Computed values

At the r2SCAN+rVV10 level, HNMe2 adsorbed on β-Si3N4(10-10) with 4.5 NH2 and 4.5 NH per nm² (molecular adsorption, coverage 0.76 nm⁻²) shows an E_def(surface) of 0.15 eV, an energy cost of distorting the adsorbate from its free geometry to its adsorbed geometry of 0.00 eV, an interaction energy of adsorbate and substrate frozen in their adsorbed geometries of -0.72 eV and a nonlocal correlation contribution to the adsorption energy (dispersion) of -0.26 eV. At the r²SCAN level, NbN (niobium mononitride) [Fm-3m, cubic] (uniaxial tension along [111] superimposed on a constant hydrostatic pressure of 8 GPa, other stress components relaxed, stress and strain relative to the hydrostatic state) (remark: in r2SCAN the structure is unstable, or nearly so, even before it's strained) shows a true stress at 11.2% elongation of 19.6 GPa, a true stress at 12.5% elongation of 20.9 GPa, a true stress at 15% elongation of 26.4 GPa, a true stress at 17.5% elongation of 33.9 GPa, a true stress at 20% elongation of 42.3 GPa and a true stress at 22.5% elongation of 51.2 GPa. According to r2SCAN+rVV10, the etch step (*C)3CH + I(g) → (*C)3C• + HI(g) (I• taking H) on fully hydrogen-covered diamond(111), a single H on each outermost C (periodic surface cell, 0.88 nm² in area) (remark: not checked against measurements; without the halogen atom's spin-orbit coupling) has a reaction energy at infinite separation of both reactants and products of 0.97 eV. At the r2SCAN+rVV10 level, the reaction Al-O + HCl → Al-Cl + H-O of one molecule with one Al-O bond in Al2SiO5 with an amorphous structure (representative scissile bond of 1.91 Å, attacked Al center 6-fold coordinated by O, departing O 3-fold by Al, angled 95° and 164° from that bond) (remark: this method missed its lab check on reaction energies; a learned potential made the glass; other bonds change too; the search is unsure in glasses with a metal; the molecule falls apart with no barrier) shows a product-state energy with the free molecule plus empty glass as the zero of energy (negative = more stable) of 0.88 eV. At the ωB97M-V/SMD//B3LYP-D4 level, hydrated HF2⁻ cleaving the Ge-Ge bond of Ge(OGeH3)2(GeH3)-GeH3, a cluster model of Ge under its native oxide (3 additional explicit water molecules, 1 M etchant, direct pathway without adduct formation) (remark: this method missed its lab check) shows a free energy of the pre-reaction complex with respect to the isolated reactants at 25 °C of 23.4 kJ/mol, a relative Gibbs free energy of INT1 vs. separated reactants (bond cleaved, new group bound to the central atom, 25 °C) of 102.6 kJ/mol, a free energy of the second transition state (Ge–F bond formation and hydrogen transfer) with respect to the isolated reactants at 25 °C of 114.9 kJ/mol, a relative Gibbs energy ΔG of INT2 (bond cleaved, incoming group bound to the central atom, 25 °C, separated reactants as zero) of 108.5 kJ/mol and a ΔG(separated reactants → product complex) at 25 °C of -10.2 kJ/mol. According to RPBE//r2SCAN+rVV10, the reaction 1/2 N2(g) → N(surface) on nitrogen-modified NiSi(010) (initially bare, 3.5 adsorbed N/nm², Pnma indexing with b as the smallest lattice constant) (periodic surface cell, 1.13 nm² in area) (remark: not checked against measurements; a rebuilt layer, which a real surface needn't reach; the starting surface has a lower form) has a mean reaction energy between zero coverage and this coverage of -0.45 eV and an interval-averaged reaction energy (coverage from 0.9/nm² to the current coverage) of -0.43 eV. According to r2SCAN+rVV10, an unsupported (-111) nanosheet comprising 6 cationic layers of m-HfO2 (P21/c) (Be-doped in the first subsurface cation layer, 1 Be on Hf sites and 1 oxygen vacancy per 44 Å², unpassivated) (remark: not checked against measurements; includes a move of the O vacancy to the surface) has a change in vacuum-level discontinuity on dopant incorporation (surface near the dopants minus remote surface) of -0.33 eV. At the r2SCAN+rVV10 level, a metal-ferroelectric-metal stack of (001)-oriented P4mm PbZr0.5Ti0.5O3 and Ni(001) electrodes at zero bias (16 cation planes thick, ending in (Zr,Ti)O2 below and PbO above, ordered alloy, fcc Ni strained to fit the film, single domain, polarized away from the top interface, at the interface that the polarization points toward) (remark: not checked against measurements; an interface reacted) shows a number of contacts per unit area between film O and electrode Ni atoms of 12.6 per nm², a d_min(O_film–Ni_electrode) of 2.04 angstrom, an average O(film)–Ni(electrode) contact distance of 2.05 angstrom, a number of contacts per unit area between film Zr and electrode Ni atoms of 15.7 per nm², a d_min(Zr_film–Ni_electrode) of 2.33 angstrom and an average Zr(film)–Ni(electrode) contact distance of 2.86 angstrom. At the r2SCAN ΔSCF on r2SCAN+rVV10 geometries level, an F atom (in F5Mo; bonded to Mo; F-Mo 1.87 Å) of reacted MoF6 (split into F5Mo (on O) and F (on Hf)) on aminated monoclinic HfO2(001), with 3.8 bridging NH2 and 3.8 bridging OH per nm² (coverage 0.95 per nm²) (remark: not checked against measurements; the surface is metastable, as it has a lower form; other products may be lower) shows a F 1s CLS in the initial-state approximation, relative to F bonded to Mo in isolated MoF6 molecules of -3.23 eV. At the HSE06 on r2SCAN geometries level, an O atom (bonded to 2 Ga and 1 Zn; 2.80 Å from the defect) at an O vacancy holding one H (charge -1; as H on metal; the missing O was bonded to 3 Ga; nearest metals Ga at 1.5 Å, Ga at 2.0 Å, Zn at 2.7 Å, Ga at 2.8 Å and Zn at 3.4 Å) in amorphous Ga-Zn oxide (Ga:Zn = 2:1) (remark: such values missed their lab check; a learned potential made the glass; metals trap two of the electrons) shows a ¹⁷O quadrupolar coupling constant C_Q of 5.52 MHz. According to DLPNO-CCSD(T)/CBS//B3LYP-D4 plus ωB97M-V/SMD solvation, the aqueous cleavage of the Si-H bond of Si(SiH3)3-H (a cluster model of silicon) by HF (1 further explicit water, etchant at 1 mol/L, direct path with no adduct) (remark: this method missed its lab check) has a maximum Gibbs energy rise from the reactants or any minimum to a later transition state at 25 °C of 168.6 kJ/mol and a log10 of the per-bond transition state theory rate in s⁻¹ at 25 °C in 1 M etchant of -16.8. According to B2GP-PLYP-D3(BJ)//ωB97X-D3(BJ), the gas-phase dissociative ionization e⁻ + Sc(NH2)(NEtMe)2 → Sc(NH2)(NEtMe) + NEtMe⁺ (rearranged) + 2 e⁻ (remark: not checked against measurements) has an E_th (thermochemical, 0 K) of 8.96 eV. At the B2GP-PLYP-D3(BJ)//ωB97X-D3(BJ) level, the gas-phase ion-pair formation e⁻ + SbH(iPr)2 → SbH(iPr)⁻ + iPr⁺ + e⁻ (remark: not checked against measurements) shows an E_th (thermochemical, 0 K) of 8.36 eV. According to r2SCAN+rVV10, calcium and germanium co-doped zinc blende GaN, 12.5 at.% Ca and 12.5 at.% Ge on the cation sublattice (0 GPa, Ga36Ca6Ge6N48 quasirandom supercell, single configuration) (remark: not checked against measurements) has a relative energy with respect to the wurtzite phase of 3.5 meV per formula unit. At the PBE0-D3(BJ) on r2SCAN+rVV10 geometries level, the reaction Si-O + HBr → Si-Br + H-O of one molecule with one Si-O bond in amorphous MgSiO3 (at one 1.64 Å bond picked for a low transition state, with the attacked Si bonded to 4 O, and the leaving O to 1 Si and 2 Mg at angles of 116° and 134° to the bond) (remark: barely checked against measurements; a learned potential made the glass; other bonds change too; probably about 0.2 eV too low, to judge by coupled cluster on molecules; the search is unsure in glasses with a metal; the highest of 2 saddles; a higher saddle may lie on the way) shows a transition-state energy relative to the gas-phase molecule and pristine glass of 0.95 eV. According to detailed balance with unit sticking on rev-vdW-DF2, Al(C2H5)2Br on aluminum-terminated D0₂₃-structured ZrAl3(110) (remark: this method missed its lab check on binding energies; some starts fell apart, so it may be short-lived) has a desorption rate constant at 200 °C, log10(k/s⁻¹) of 0.3, a desorption rate constant at 300 °C, log10(k/s⁻¹) of 3.3 and a desorption rate constant at 400 °C, log10(k/s⁻¹) of 5.4.